Computed values

Compound, Case, Method, Remark, Vacancy migration barrier via a neighboring Nb atom [eV]
a vacancy of Nb in amorphous Ni60Nb40, mean over sites, PBEsol on r2SCAN geometries, not checked against measurements; a learned potential made the glass; only 2 sites gave a value; sites were chosen for an easy hop of the host's atom, 0.86